First-principles data

- trigonal Ge3S2Se (space group P-3m1, #164): AM05 lowest optical phonon at the zone centre (negative if imaginary) -89.76 cm⁻¹